DFT results

bulk GaN (P63mc) in which yttrium occupies 6.25% of the gallium positions (impurity density 2.7×10²¹ cm⁻³), neutral dopant in a 3m configuration, repeated periodically, cell clamped at the dopant-free r2SCAN lattice / DFT-r2SCAN (remark: not checked against measurements) / ⟨dNN⟩ around Y 2.142 Å / length of the shortest bond to yttrium 2.129 Å / maximum Y–ligand bond length 2.180 Å / Y offset from the regular lattice position 0.05 Å / mean undoped-host bond length at the substitution site 1.948 Å